DFT results

Crystal	Case	Method	Remark	Result
hydroxylated m-HfO2(-111) with terminal and bridging OH coverages of 2.3 and 2.3 nm⁻²	Cl atom (in Cl3Hf; bonded to Hf) of the adsorbed product of the step O-H* + HfCl4 → O-HfCl3* + HCl, surface concentration Γ = 0.76 nm⁻²	r²SCAN+rVV10	the product may have lower forms	Cl-Hf bond distance 2.35 Å; height above the topmost non-hydrogen atom of the adsorbate-free surface 2.6 Å
underdense amorphous InGaZnO4 of density 5.53 g/cm³	Ga atom (bonded to 4 O; 3.93 Å from the defect) at an O vacancy holding one H (charge -1; as H on metal; the missing O was bonded to 3 In and 1 Ga; nearest metals Zn at 1.4 Å, In at 1.8 Å, In at 2.3 Å, Ga at 3.0 Å and Ga at 3.5 Å)	DFT-r2SCAN	such values missed their lab check; a learned potential made the glass; metals trap two of the electrons, and in HSE06 such forms are almost never as stable as charge +1; includes a lasting rearrangement of the glass	quadrupole interaction constant C_Q of the ⁷¹Ga nucleus 19.1 MHz; η (EFG) 0.77
a-Si3N4 with 4.3 NH2/nm² and 4.3 NH/nm²	reaction N-[C2H6ClSi]* + HfCl4 → N-HfCl3* + [C2H6ClSi]Cl at a full inhibitor layer of dichlorodimethylsilane (bound by SiMe2Cl2 + H* → SiC2H6Cl* + HCl; 2.6 per nm²), less one molecule per cell,, 1.16 nm² periodic slab model	HSE06-D3(BJ)//r²SCAN+rVV10	not checked against measurements; its edge-sharing tetrahedra may be unusually reactive; one patch of a glass that a learned potential made; the slab has a lower form	net reaction energy with reactants and products at infinite separation 0.34 eV
H_i near the a-HfO2/a-InGaZnO4 interface	within amorphous InGaZnO4, 5.4 Å off interface 2, attached to 1 O in charge state q = +1, to 1 O in charge state q = -1	DFT-HSE06	one site in one model; one charge is only metastable; the H stays a proton, with its electrons on the stack's own atoms; its depth differs with its charge; this method missed its lab check; includes rebonding	vertical defect level above the valence band edge of amorphous InGaZnO4, charge state 0 to +1 2.13 eV; E_rel (q: 0 → +1, after the vertical transition) 2.02 eV; mass-weighted distortion ΔQ (+1/0) 15.1 amu^½ Å
w-Al0.67Sc0.33N(0001) capacitor (Mo(110) electrodes, shorted, V = 0)	8 cation planes thick, ordered alloy with zigzag chains of the rarer cation, bcc Mo strained to fit the film, abrupt single-domain model, with 1 N added for each outermost cation at its top interface, polarized toward the top interface	RPBE on r²SCAN+rVV10 geometries	not checked against measurements	ΔΦ_Bn (top interface, vs. stoichiometric interface) 0.58 eV
H/Ru(0001) (1 ML, fcc hollow)	S atom (bonded to 3 Ru of the surface) of adsorbed atomic S, surface concentration Γ = 0.99 nm⁻²	r²SCAN ΔSCF on r²SCAN+rVV10 geometries	-	binding energy E_b of the sulfur 2p3/2 level with respect to the Fermi energy after calibration to one experimental line 161.52 eV
the gas-phase dissociative ionization e⁻ + CrH → Cr + H⁺ + 2 e⁻	-	r²SCAN-D4//ωB97X-D3(BJ)	not checked against measurements	0 K thermochemical limit for the reaction 15.75 eV
La-doped t-ZrO2 (P42/nmc, 6.25% cation substitution, 1.56% of O sites vacant for charge compensation, dopants filling successive cation planes normal to the polar-phase c axis)	unstrained Zr30La2O63 supercell	DFT-HSE06	not checked against measurements	shortest edge length of the pseudo-cubic unit cell 5.113 Å; intermediate pseudocubic lattice parameter 5.116 Å; pseudocubic long-axis length 5.208 Å
the aqueous oxidation of the Ge-H bond of Ge(SiH3)F2-H (a cluster model of SiGe) by HO2⁻	3 further explicit waters, etchant at 1 mol/L, multistep oxidation	ωB97M-V/SMD//B3LYP-D4	this method missed its lab check; no saddle was found, so a constrained structure stands in for it	Gibbs energy of activation Δ‡G for TS1 measured from the isolated reactants (formation of the Ge-O bond, 25 °C) 12.2 kJ mol⁻¹
a free-standing (-111) film of 6 cation layers cut from monoclinic (P21/c) HfO2	bare, doped with 2 Dy for Hf and 1 O vacancy per 44 Å² cell, dopants in the outermost cation layer	one-shot HSE06 on r²SCAN+rVV10 orbitals and geometries	not checked against measurements	solution energy (taking up bixbyite Dy2O3 and giving off monoclinic HfO2) -0.367 eV per Dy
an O vacancy with added 2 F near the interface of HfO2 on Si(001)	0.3 Å into the amorphous HfO2 from interface 1, the upper (001) face of Si against HfO2	DFT-r2SCAN	one site in one model; shallow levels aren't counted	most stable charge state over the full Si bandgap 0.00 e
surface decomposition of RuCl(CO)3* to Ru(CO)3* + Cl* on the Al termination of RuAl(100)	-	harmonic transition-state theory on rev-vdW-DF2	this method missed its lab check on barriers	log10 of the forward rate coefficient in s⁻¹ at 200 °C 12.3; log10 of the forward rate coefficient in s⁻¹ at 300 °C 12.6; log10 of the forward rate coefficient in s⁻¹ at 400 °C 12.9; log10(k_rev/s⁻¹) at 300 °C, per site at unit coverages -0.2